| Crystal | Theory | Remark | Result |
|---|---|---|---|
| a-Ta$_{16}$Si$_{9.8}$Hf$_{4.9}$O$_{69.3}$ | r2SCAN with HSE06's shift | a learned potential made the glass | theoretical E$_{Tauc}$ 4.97 eV; optical constant n at 633 nm 1.870 |
| a-Hf$_{24.2}$Al$_{7.3}$Ti$_{3.1}$O$_{65.5}$ | r2SCAN with HSE06's shift | a learned potential made the glass | theoretical E$_{Tauc}$ 4.50 eV; optical constant n at 633 nm 2.036 |
| amorphous 63HfO2-25.3Al2O3-11.6Nb2O5 (mol%) | r2SCAN with HSE06's shift | a learned potential made the glass | theoretical E$_{Tauc}$ 4.33 eV; optical constant n at 633 nm 2.009 |
| a-Hf–Al–Ba–O–N (22.9 at.% Hf, 10.5 at.% Al, 6.8 at.% Ba, 42.4 at.% O and 17.3 at.% N) | r2SCAN with HSE06's shift | a learned potential made the glass | theoretical E$_{Tauc}$ 3.80 eV; optical constant n at 633 nm 2.096 |
| a-Sn$_{19.4}$Ge$_{10.2}$Zn$_{5.6}$O$_{64.8}$ | r2SCAN with HSE06's shift | a learned potential made the glass | theoretical E$_{Tauc}$ 2.55 eV; optical constant n at 633 nm 1.974 |
| a-Ti$_{13.9}$Ta$_{12.3}$La$_{6.1}$O$_{67.7}$ | r2SCAN with HSE06's shift | a learned potential made the glass | theoretical E$_{Tauc}$ 4.35 eV; optical constant n at 633 nm 2.205 |
| amorphous Si63Y37 oxynitride with 17% N | r2SCAN with HSE06's shift | a learned potential made the glass | theoretical E$_{Tauc}$ 5.33 eV; optical constant n at 633 nm 1.776 |
| a-Al–Si–O–N (28.8 at.% Al, 12.3 at.% Si, 41.2 at.% O and 17.7 at.% N) | r2SCAN with HSE06's shift | a learned potential made the glass | theoretical E$_{Tauc}$ 5.11 eV; optical constant n at 633 nm 1.776 |
| a-Si–La–Zr–O–N (20.7 at.% Si, 10 at.% La, 5 at.% Zr, 59.8 at.% O and 4.5 at.% N) | r2SCAN with HSE06's shift | a learned potential made the glass | theoretical E$_{Tauc}$ 5.20 eV; optical constant n at 633 nm 1.815 |
| a-GeSiTe (atomic ratio Ge:Si:Te = 29:19:52) | r2SCAN with HSE06's shift | a learned potential made the glass; this method failed a lab check: Tauc gap, between like materials | theoretical E$_{Tauc}$ 0.602 eV |
| a-Al–Si–O–N (21.6 at.% Al, 19.9 at.% Si, 31 at.% O and 27.5 at.% N) | r2SCAN with HSE06's shift | a learned potential made the glass | theoretical E$_{Tauc}$ 5.01 eV; optical constant n at 633 nm 1.814 |
| a-AgSiSe (atomic ratio Ag:Si:Se = 24:21:55) | r2SCAN with HSE06's shift | a learned potential made the glass; this method failed a lab check: Tauc gap, between like materials | theoretical E$_{Tauc}$ 1.91 eV |
| a-Zr$_{15.7}$Nb$_{11}$Ti$_{4.7}$O$_{68.5}$ | r2SCAN with HSE06's shift | a learned potential made the glass | theoretical E$_{Tauc}$ 4.27 eV; optical constant n at 633 nm 2.249 |
| a-In$_{19.2}$Sn$_{8.2}$W$_{6.8}$O$_{65.8}$ | r2SCAN with HSE06's shift | a learned potential made the glass | theoretical E$_{Tauc}$ 3.36 eV; optical constant n at 633 nm 2.111 |
| amorphous Ge34S66 | r2SCAN with HSE06's shift | a learned potential made the glass; this method failed a lab check: Tauc gap, between like materials | theoretical E$_{Tauc}$ 2.42 eV |
| a-Al–Mg–Si–B–O–N (19.6 at.% Al, 10.5 at.% Mg, 8.2 at.% Si, 7.3 at.% B, 28.8 at.% O and 25.6 at.% N) | r2SCAN with HSE06's shift | a learned potential made the glass | theoretical E$_{Tauc}$ 4.73 eV; optical constant n at 633 nm 1.809 |
| a-Hf$_{13.7}$Ti$_{10.6}$Y$_{5.5}$Si$_{4.5}$O$_{65.8}$ | r2SCAN with HSE06's shift | a learned potential made the glass | theoretical E$_{Tauc}$ 4.31 eV; optical constant n at 633 nm 2.094 |
| a-Si–Mg–B–O–N (28.4 at.% Si, 10.9 at.% Mg, 2.5 at.% B, 32 at.% O and 26.2 at.% N) | r2SCAN with HSE06's shift | a learned potential made the glass | theoretical E$_{Tauc}$ 5.02 eV; optical constant n at 633 nm 1.746 |
| a-GeSiSe (atomic ratio Ge:Si:Se = 17:24:59) | r2SCAN with HSE06's shift | a learned potential made the glass; this method failed a lab check: Tauc gap, between like materials | theoretical E$_{Tauc}$ 1.71 eV |
| a-Zr$_{19}$La$_{10.9}$Hf$_{5.3}$O$_{64.9}$ | r2SCAN with HSE06's shift | a learned potential made the glass | theoretical E$_{Tauc}$ 5.20 eV; optical constant n at 633 nm 2.129 |
| amorphous 64.3HfO2-14.9Ta2O5-16.7SiO2-4.2Y2O3 (mol%) | r2SCAN with HSE06's shift | a learned potential made the glass | theoretical E$_{Tauc}$ 5.02 eV; optical constant n at 633 nm 2.010 |
| a-Zr$_{18.5}$La$_{9.1}$Ti$_{4.2}$Si$_{3.1}$O$_{65.2}$ | r2SCAN with HSE06's shift | a learned potential made the glass | theoretical E$_{Tauc}$ 4.73 eV; optical constant n at 633 nm 2.110 |
| a-GeTeSeS (atomic ratio Ge:Te:Se:S = 16:11:29:44) | r2SCAN with HSE06's shift | a learned potential made the glass; this method failed a lab check: Tauc gap, between like materials | theoretical E$_{Tauc}$ 1.68 eV |
| amorphous Al57Zr22Hf21 oxynitride with 29% N | r2SCAN with HSE06's shift | a learned potential made the glass | theoretical E$_{Tauc}$ 3.91 eV; optical constant n at 633 nm 2.105 |